Task: estimate the r2SCAN ΔSCF on r2SCAN+rVV10 geometries result for a Hf atom (bonded to 4 Cl, and to 2 O of the surface) of intact adsorbed HfCl4 on Ge(100)-(2×1), with one OH and one H on each dimer, and every OH on the same side of the row (coverage 0.78 per nm²) (remark: not checked against measurements; at best metastable, as a reacted form is lower; less sure for a transition metal in a compound).
Answer: Hf 4f7/2 XPS shift due to initial-state effects, relative to Hf with 4 bonded Cl neighbors in HfCl₄ vapor -1.17 eV